Computed values

| Formula | Space group | System | Theory | Result | experimental value |
|---|---|---|---|---|---|
| Fe4 Ru1 Si5 (100) surface | Pmma | spin-unpolarized | GGA-PBEsol | E_vac − EF 5.02 eV | - |
| LiMgBr3 | R-3 | - | HSE | calculated energy gap 5.59 eV | - |
| S1 Se2 | C2 | temperature: 600, bands: hse06, carriers: holes, doping: 19 | strained cells' stresses (r2SCAN+rVV10) | longitudinal (P-wave) modulus fed into AMSET 33 GPa | - |
| Al1 Co2 Rh3 S8 | R3̄m | double counting: following, bands: r2scan, kelvin: 600, wavelength: 633 | r2SCAN+DMFT at 600 K with no U on the anions, paramagnetic, at long wavelengths | static electronic refractive index (DFT+DMFT) 3.66 | - |
| Ag1 Al1 Cd1 Se2 Te1 | C222₁ | - | r2SCAN with the gap of HSE06, with independent particles | film extinction coefficient at 248 nm 1.46; film RI at 248 nm 2.85 | - |
| rhombohedral BiAlO3 | R3c | - | r²SCAN | D_calc 8.47 g/cm³; decomposition energy ΔEd (compound minus competing phases) 53 meV per atom; cohesive energy 5.14 eV atom⁻¹ | density = 8.201 g/cm³ (perovskite, from unit-cell volume) |
| Al2 Be1 N4 Si1 | I4̄ | temperature: 300, grain: 20 | r²SCAN | maximum directional lattice thermal conductivity at 300 K from the Boltzmann transport equation with r2SCAN 135.17 W m-1 K-1; average lattice thermal conductivity κL at 300 K without isotope scattering (Boltzmann transport equation, r2SCAN) 132.55 W m-1 K-1; fractional four-phonon contribution to the inverse lifetime of heat-carrying phonons at 300 K from Boltzmann transport theory at the r2SCAN level 1.7 %; κ-weighted median phonon MFP (r2SCAN, BTE, 300 K) 177.2 nm; a-axis lattice thermal conductivity at 300 K (r2SCAN, phonon BTE) 135.17 W m-1 K-1; phonon thermal conductivity along b at 300 K from r²SCAN Boltzmann transport calculations 135.17 W m-1 K-1 | - |
| Cs1 Ge1 Mg3 Sb1 | P4/nmm | - | HSE | V/N 28.9 A^3/atom | - |
| As4 Ga2 Mg1 Si1 | I4̄2m | - | derived from AMSET without the carriers' screening of phonons (r2SCAN's bands fitted to HSE06's, with spin-orbit coupling), and from the phonons' Boltzmann equation (r2SCAN) | dimensionless figure of merit at 600 K, optimized over hole concentration, with the phonon thermal conductivity scaled from 300 K 0.15 | - |
| Al1 V3 Zr2 (101̄2) surface | P6₃/mmc | - | r²SCAN | surface energy γ 2.01 J/m² | - |
| PaCoGe | F-43m | - | r²SCAN | D_calc 10.56 g/cm³; cohesive energy 5.52 eV atom⁻¹ | - |
| Ag2SeO3 | P21/c | - | HSE06, on the structure from r2SCAN+rVV10, of the electrons alone, at long wavelengths | HSE06 birefringence 0.077; refractive index from the HSE06 hybrid functional 2.062 | - |